Formula, Space group, Method, Bare conduction-electron plasma energy E_p [eV], Minimum unscreened plasma energy over polarizations [eV], Lowest plasmon excitation energy [eV], Solar absorptance at zero transmittance [%], Visible transmittance T_vis at a film thickness of 10 nm [%], Energy width ΔE of the hyperbolic window [eV]
orthorhombic La2SnSe, Cmcm, r²SCAN+rVV10, 2.64, 2.25, 11.74, 55, 45, 0.00